Calculated properties

CaH2O2 in P-3m1, neutral H vacancy, 45-atom cell / HSE06+D3(BJ) / theoretical widest gap in the density of states around E$_{F}$ 3.099 eV / theoretical energy gap between occupied and unoccupied states 3.046 eV / net spin magnetization integrated over the cell 1 μ_B / highest spin moment of any atom 0.903 μ_B
hexagonal yttrium indate in P6$_{3}$cm, vanadium on the In site, 1 out of 6 / vdW-DF-cx / theoretical energy gap between occupied and unoccupied states 0.000 eV
CaMgGe in P31m, neutral Ge vacancy (next to 3 Ca and 6 Mg), 27-atom cell / HSE06 / theoretical energy gap between occupied and unoccupied states 0.000 eV
alpha-PbO2-type titanium(IV) oxide, Pb on the Ti site, 1 out of 8 / LDA (remark: doubtful: it includes the strain energy of another functional's geometry) / substitutional energy 7.29 eV
Nb$_{3}$WMo$_{2}$ in Cm, (010) slab, 6.4 Å thick / PBEsol / surface energy σ 3.43 J/m²
Rb$_{2}$LaOsO$_{6}$ in Fm$\bar{3}$m, Ba on the La site, 1 out of 4 / PBEsol / DOS within ~0.4 eV of E$_{F}$ 0.389 states/eV per atom
ZnBi2F12, neutral F vacancy (site 1 of 6) in a sheet, 30-atom cell, from the pure elements / BEEF-vdW (remark: doubtful: it includes the strain energy of another functional's geometry) / ΔE$_{f}$ 1.60 eV
CdZn$_{3}$S$_{2}$Se$_{2}$ in P$\bar{4}$m2, Te on the S site, 1 out of 8 / r²SCAN+D3(BJ) / theoretical widest gap in the density of states around E$_{F}$ 1.670 eV / theoretical energy gap between occupied and unoccupied states 1.670 eV
Y2Sc12In2SiN15 in P-1 / r²SCAN+D3(BJ)-ATM / theoretical widest gap in the density of states around E$_{F}$ 0.275 eV / theoretical energy gap between occupied and unoccupied states 0.000 eV
Ti$_{3}$Si$_{5}$C$_{8}$ in P3m1, P on the Si site (site 1 of 5), doped with 5% phosphorus / PBEsol (remark: doubtful: the moment doesn't fit the electron count, so bands are partly filled on this k-mesh) / net spin magnetization integrated over the cell 0.637 μ_B / highest spin moment of any atom 0.040 μ_B
LaNi$_{2}$SnP in P4/nmm, (100) slab, 6.4 Å thick / HSE06 / DOS within ~0.2 eV of E$_{F}$ 0.355 states/eV per atom
purple gold (AuAl$_{2}$), Mg on the Al site, 1 out of 32 / r²SCAN (remark: doubtful) / DOS within ~0.4 eV of E$_{F}$ 0.330 states/eV per atom